First-principles data

Zr2PTe2 homobilayer
functional: r2SCAN+rVV10
remark: this method failed a lab check: work of separation
work of adhesion (Wad): 0.364 J/m²